DFT-PBEsol run on triclinic intermetallic Ag3PtAu4Al8 (P1) (remark: doubtful: the cell and its end members may not have kept one structure) finished: AgAuAl2–PtAuAl2 mixing energy (P-1 endmembers as reference) = 1.811 meV per atom